- [TiO(OH)$_{3}$]− in water, singlet tetrahedral complex: B3LYP-D4/C-PCM with no outer waters length of the terminal Ti–oxo bond 1.677 Å, Ti–O distance to the hydroxido ligand 1.888 Å